DFT results

According to r2SCAN, a neutral oxygen-site vacancy (next to 1 Si) in tetragonal ZrHfSiGeO8 (I-4m2) (36-atom host supercell, chemical potentials taken from the elemental phases) (remark: doubtful: it includes the strain energy of another functional's geometry) has a formation energy of 6.1 eV.
According to r2SCAN, neutral tantalum on the niobium site in tetragonal B2TaNbO8 (I-4m2) (48-atom host supercell, chemical potentials taken from the elemental phases) (remark: doubtful: it includes the strain energy of another functional's geometry) has a formation energy of -0.7 eV.
At the PET-OMat-S+D3(BJ) (machine-learned potential) level, a neutral native carbon interstitial in hexagonal Sr2Na2CS (P-6) (36-atom host supercell, chemical potentials taken from the elemental phases) shows a formation energy of -0.6 eV.
At the PET-MAD-S 1.6 (machine-learned potential) level, a neutral nitrogen-site vacancy (site 3 of 4) in orthorhombic Nb5Hf3N8 (Pmm2) (32-atom host supercell, chemical potentials taken from the elemental phases) shows a formation energy of 2.9 eV.
At the r2SCAN+rVV10 level, a neutral nickel-site vacancy in tetragonal NiFe2 (I4/mmm) (-0.5% biaxial (001) strain, 27-atom supercell, Fe-rich conditions) (remark: doubtful: it includes the strain energy of another functional's geometry) shows a formation energy of 1.8 eV.
At the PBE level, a neutral single vacancy in Si-I (32-atom host supercell, chemical potentials taken from the elemental phases) (remark: doubtful: it includes the strain energy of another functional's geometry) shows a formation energy of 3.5 eV. When Si (Fd-3m) is measured, the vacancy formation energy is 3.6 eV (EPR).
According to LDA, a neutral Nb vacancy in ferroelectric LiNbO3 (R3c) (40-atom cell, from the pure elements) (remark: doubtful: it includes the strain energy of another functional's geometry) has a formation energy of 18.3 eV.
According to PET-MAD-S 1.6 (machine-learned potential), a neutral germanium-site vacancy (6-fold site) in trigonal ReTiGe (P31m) (27-atom host supercell, chemical potentials taken from the elemental phases) has a formation energy of 2.8 eV.
According to PBE, a neutral sulfur-site vacancy in cubic PbBaSO6 (F-43m) (36-atom host supercell, chemical potentials taken from the elemental phases) (remark: doubtful) has a formation energy of 5.6 eV.
At the PBE level, a neutral nitrogen-site vacancy (site 2 of 3) in trigonal Nb8CN7 (P-3m1) (32-atom host supercell, chemical potentials taken from the elemental phases) shows a formation energy of 2.6 eV.
At the PET-OMat-S (machine-learned potential) level, neutral nickel on the silicon site (next to 2 Ir, 4 Ni and 6 Si) in orthorhombic NiIrSi2 (Pmm2) (32-atom host supercell, chemical potentials taken from the elemental phases) shows a formation energy of 0.9 eV.
At the PBEsol level, neutral aluminum on the scandium site in monoclinic Al2ScYN4 (P2/m) (32-atom host supercell, chemical potentials taken from the elemental phases) shows a formation energy of 2.0 eV.
At the revPBE+D3(BJ) level, a neutral sodium-site vacancy in tetragonal ZnNaAs (P4/nmm) (24-atom host supercell, chemical potentials taken from the elemental phases) (remark: doubtful: it includes the strain energy of another functional's geometry) shows a formation energy of 1.9 eV.
According to PBE, a neutral N interstitial in IrCu2 (P-3m1) (under -1.5% of biaxial strain in the (0001) plane ({111} on the underlying cubic axes), 27-atom cell, Cu-rich) has a formation energy of 2.3 eV.
According to PBE, a neutral germanium-site vacancy in tetragonal WGeSi (I4mm) (27-atom host supercell, chemical potentials taken from the elemental phases) (remark: doubtful: it includes the strain energy of another functional's geometry) has a formation energy of 1.6 eV.
At the PBEsol level, a neutral hydrogen interstitial defect in 2H-SiC (C-rich limit, 48-atom supercell) (remark: doubtful: it includes the strain energy of another functional's geometry) shows a formation energy of 2.6 eV.
At the r2SCAN level, a neutral Sc-on-Li antisite in LiCoSc2 (Fm-3m) (32-atom cell, from the pure elements) shows a formation energy of 0.7 eV.
At the revPBE+D3(BJ) level, a neutral Ga vacancy in In3GaSe4 (P3m1) (32-atom cell, from the pure elements) (remark: doubtful: it includes the strain energy of another functional's geometry) shows a formation energy of 2.2 eV.
According to PBEsol, neutral aluminum on the arsenic site (site 2 of 2) in rhombohedral ordered AlP0.6As0.4 (R3m) (30-atom host supercell, chemical potentials taken from the elemental phases) has a formation energy of 3.7 eV.
At the MACE-MPA-0 (machine-learned potential) level, a neutral In-on-Y antisite in Y2Sc3InN6 (C2/m) (24-atom cell, from the pure elements) shows a formation energy of 3.9 eV.
At the SevenNet-l3i5 (machine-learned potential) level, a neutral hydrogen interstitial defect in tetragonal NbTaK2O6 (P4/mmm) (30-atom host supercell, chemical potentials taken from the elemental phases) shows a formation energy of 3.1 eV.
According to PBEsol, a neutral Cd vacancy (site 1 of 2) in CaHfCd6 (P4/mmm) (32-atom cell, from the pure elements) has a formation energy of 1.3 eV.
At the MACE-MPA-0 (machine-learned potential) level, a neutral Ga vacancy in In3GaAs4 (P-43m) (32-atom cell, from the pure elements) shows a formation energy of 1.9 eV.
According to PBEsol, a neutral native scandium interstitial in rhombohedral GaInSc2O6 (R3) (40-atom host supercell, chemical potentials taken from the elemental phases) has a formation energy of 1.1 eV.